Computed values

formula; space group; system; functional; remark; result
HfO2:Si (Pca2₁, Si on 6.25% of cation sites); -; biaxially strained (+1%) (111) film, one Hf30Si2O64 special quasi-random supercell, monodomain state, direction 1 the long axis and direction 3 the polar axis, with P measured from fluorite; DFT-PBEsol; not checked against measurements; "C11 246 GPa; C22 355 GPa; C33 355 GPa; C23 122 GPa; C13 60 GPa; C12 99 GPa"
CCCCHO* + O* → CCCCO* + OH* on Mo(110); -; -; rev-vdW-DF2; this method missed its lab check; barrier height from the separately adsorbed reactants 2.04 eV
decomposition PH3* → PH2* + H* over Ni-terminated δ-Ni2Si(100), indexed with b < a < c; -; -; optB88-vdW//rev-vdW-DF2; not checked against measurements; reaction energy relative to isolated adsorbed species, without coadsorbate interactions -0.28 eV
a-SiO2 (4.1 OH/nm²); -; acetone adsorbed, cell footprint 1.45 nm²; r2SCAN+rVV10; "one patch of a glass that a learned potential made; the slab has a lower form"; "change in the surface-normal dipole moment per cell on adsorption, positive if its positive end is on the vacuum side -0.06 e Å; zero-point energy correction to the adsorption energy 0.08 eV; harmonic-limit adsorption entropy at 250 °C, 1 bar -177 J/(mol K)"
a-Si3N4 with 4.3 NH2/nm² and 4.3 NH/nm²; -; "HfCl4 adsorbed on a full inhibitor layer of 2,2,6,6-tetramethyl-3,5-heptanedione (enol) (bound by Hthd + NH2* → C11H19O2* + NH3; 1.7 per nm²), less one molecule per cell,, cell footprint 1.16 nm²"; transition-state theory on r2SCAN+rVV10; "not checked against measurements; one patch of a glass that a learned potential made; the reference layer relaxed to a lower form; the slab has a lower form; with estimated vibrations"; "Arrhenius E_des for intact molecular desorption at 250 °C 1.93 eV; log10 of the desorption prefactor of the molecularly adsorbed species in s⁻¹ at 250 °C 18.0; log10(k_des/s⁻¹) for molecular desorption at 150 °C -5.0; log10(k_des/s⁻¹) for molecular desorption at 250 °C -0.6; log10(k_des/s⁻¹) for molecular desorption at 350 °C 2.4"
non-polar orthorhombic (Pbcn) HfO2 with In on 6.25% of the cation sites and compensating vacancies on 1.56% of the O sites; -; stress-free, one quasi-random Hf30In2O63 cell; DFT-r2SCAN; not checked against measurements; "short lattice constant of the pseudocubic cell 4.913 Å; intermediate pseudocubic lattice parameter 5.233 Å; longest pseudocubic lattice parameter 5.738 Å"
gaseous [LaBr3]2; -; -; PBE0-D3(BJ); -; "molecular dipole moment 3.86 D; E_HOMO -8.03 eV; theoretical HOMO/LUMO gap, ΔE_H-L 5.23 eV; E_ZPE 11.4 kJ/mol; standard entropy S° at 298 K 587 J/(mol K); harmonic wavenumber of the strongest infrared band 217 cm-1"
amorphous gallium zinc oxide with an atomic Ga:Zn ratio of 1:2; -; "Zn atom (neighbours O at 2.05, 2.06, 2.09 and 2.12 Å; H at 1.64 Å; nearest metal Ga at 2.81 Å; 1.64 Å from the defect) at interstitial H (charge -1; as H on metal; nearest metals Zn at 1.6 Å, Zn at 1.8 Å, Ga at 2.8 Å, Ga at 2.9 Å and Ga at 3.1 Å)"; DFT-r2SCAN; "not checked against measurements; a learned potential made the glass; usually not the lowest form at this charge; without the cell's charged background, about 0.2 eV higher per unit of positive charge; with the core hole its sign may differ"; "initial-state Zn 1s core-level binding energy shift relative to the Zn average in the defect-free film 0.10 eV; initial-state contribution to the Zn 1s binding energy shift, referenced to the same atom with no defect present -0.17 eV"
cubic Sc2O3; No. 206; F on the O site, charge +1, atom: O with 4 Sc at 2.02 to 2.18 Å, 4.2 Å from the defect; DFT-r2SCAN; -; "ground-state q_Bader(O) -1.37 e; defect-induced change in the Bader charge on oxygen 0.01 e"
the aqueous cleavage of the Si-N bond of Si(NH2)2F-NHSiH3 (a cluster model of silicon nitride) by water; -; 2 further explicit waters, in pure water, associative path; r2SCAN-D4/SMD//B3LYP-D4; this method missed its lab check; "ΔG of adduct intermediate IM4 with respect to the separate reactants at 25 °C -0.2 kJ/mol; free energy of TS5 (Si-N bond breaking) at 25 °C with respect to the separated reactants 19.4 kJ/mol; G(product complex) − G(separated reactants) at 25 °C -73.1 kJ/mol"
Si-I; -; Sb-Sn pair (Sb_Si–Sn_Si), charge +1, atom: Sb with 3 Si at 2.54 Å and 1 Sn at 2.74 Å, part of the defect; PBEsol ΔSCF on r2SCAN geometries; "such values missed their lab check, which had only other elements; one k-point can split like atoms by about 0.3 eV"; Sb 3d core-level binding energy shift relative to substitutional Sb on the Si site in charge state +1 -0.13 eV
gas-phase reaction e + CH2FCHF2 → CHF2CH2 + F⁺ + 2e; -; parent molecule: 1,1,2-trifluoroethane; ωB97M-V//ωB97X-D3(BJ); -; thermochemical threshold at 0 K 22.19 eV